compound  symmetry  system  functional  result
Cu2P  -  (111)-cut slab, approximately 12 Å thick, with Pd on the outermost Cu sites  r²SCAN  density of states N(E) averaged over approximately EF ± 0.2 eV 0.501 states/eV per atom
Sc3In2AlN6  P-3m1  N-site O (site 3 of 3), sublattice concentration 1/18  DFT-LDA  calculated widest gap in the density of states around EF 1.420 eV; calculated energy gap between occupied and unoccupied states 0.000 eV